Task: estimate the rev-vdW-DF2 result for the reaction CH2CHCH2O* → CH2CHCH2* + O* on Cu(111).
Answer: C-O distance in the transition state (breaking bond) 2.19 Å, magnitude of the transition state's imaginary frequency (rigid slab) 179 cm-1, net Bader charge on the adsorbate in the transition state -0.87 e and zero-point correction to the forward barrier -0.08 eV

Task: estimate the r²SCAN+rVV10 with HSE06 band edges result for substitutional Ru on the Mo site in molybdenite (MoS2) in P63/mmc, #194 (remark: less sure for a partly filled d or f shell).
Answer: transition level above valence band (+1/0) 0.55 eV and transition level below conduction band (+1/0) 0.93 eV

Q: What does PBE0-D3(BJ) give for gaseous W(OH)5?
A: The dipole moment is 1.61 D, the HOMO energy is -5.63 eV, the calculated HOMO-LUMO gap is 4.06 eV, the zero-point energy is 183.2 kJ/mol, the standard entropy at 298 K is 398 J/(mol K) and the harmonic wavenumber of the strongest infrared band is 567 cm-1.

Task: estimate the LC-ωPBE-D3(BJ)/SMD//B3LYP-D4 result for Si–Si bond rupture in aqueous medium with OH⁻ as the etching species (silicon represented by the cluster Si(OH)3–SiH3) (3 further explicit waters, etchant at 1 mol/L, associative path) (remark: this method missed its lab check).
Answer: Gibbs energy barrier at 25 °C (largest rise from the reactants or any minimum reached first) 49.2 kJ/mol and log10 of the Eyring rate per bond in s⁻¹ (25 °C, 1 mol/L of etchant) 4.2

Q: What does r²SCAN+rVV10//rev-vdW-DF2 give for the formation of SiH3* and HI* from SiH4* and I* on the silicon-terminated TiSi(210) surface (indexed with b < c < a) (remark: not checked against measurements)?
A: The reaction energy (each species adsorbed separately) is 1.10 eV.

Task: estimate the RPBE//rev-vdW-DF2 result for RhCl(PF3) adsorbed on Rh(111) precovered with 6.0 O per nm² (1.01 nm² cell) (remark: the same calculation in rev-vdW-DF2 missed its lab check on clean surfaces).
Answer: formation energy (against Rh(s), HCl(g), HF(g), PH3(g) and H2(g)) -1.02 eV and change in adsorption energy from the clean surface (positive if weaker) 0.83 eV

Q: What does ωB97M(2)//PBE0-D3(BJ) give for the gas-phase reaction Ga(NHtBu)3 → Ga(NH2)(NHtBu)2 + Me2C=CH2 (remark: not checked against measurements)?
A: The reaction enthalpy at 298 K is 64.9 kJ/mol.

Task: estimate the r²SCAN+rVV10 result for Cr(CO)6 on an initially clean (110) surface of NiAl (coverage 1.08 per nm², reacted: split into CrC5O5 (on Al and Ni) and CO (on Ni), 1 Cr-C and 1 C-O bonds opened and 1 Cr-O bond formed) (remark: this method missed its lab check; other products may be lower).
Answer: reactive adsorption energy from the gas (negative if exothermic) -1.89 eV